First-principles data

Within HSE06 (partly with r2SCAN force constants) + T-matrix and Boltzmann transport, Zn on the Si site in 4H-silicon carbide (P6$_{3}$mc, no. 186) (polytype 4H, site Si_h, q = -1, unpaired electrons: 1, N$_{def}$ = 1E20 cm^-3, carrier scattering excluded, direction-averaged) (remark: the same calculation in r2SCAN missed its lab check on dopants that give free carriers; the defect's scattering is probably a little low; leaves out scattering by the defect's spin or reorientation; rough, as its electronic state depends on the k-points) is found to have a lattice thermal conductivity at 300 K (with only the defect's force-constant change) of 246 W/(m K).